First-principles data

ωB97M-V//ωB97X-D3(BJ) gives the RuBr₂⁻ + O dissociation channel of electron attachment to an isolated RuOBr₂ molecule (remark: not checked against measurements; unsure, as CCSD(T) disagrees; a ground state's spin is unsure) a reaction threshold energy from thermochemistry at 0 K of 1.19 eV.